Si vacancy with added H near the interface of nitrided SiO2 on 4H-SiC(11-20), 2.2 Å into the 4H-SiC from interface 1 by TASK (remark: one site in one model; a broken-symmetry spin state; the same calculation in HSE06 missed its lab check) → Et − Ev (0/-1), 4H-SiC 1.02 eV
gas-phase reaction Al(CH3)2Cl + HBr → Al(CH3)2Br + HCl by ωB97M-V//ωB97X-D3(BJ) → heat of reaction ΔH at 298 K 1.4 kJ/mol, molar Gibbs energy change on reaction at 100 °C and a pressure of 1 bar 1.9 kJ/mol, molar Gibbs energy change on reaction at 200 °C and a pressure of 1 bar 2.1 kJ/mol, molar Gibbs energy change on reaction at 300 °C and a pressure of 1 bar 2.3 kJ/mol, molar Gibbs energy change on reaction at 400 °C and a pressure of 1 bar 2.4 kJ/mol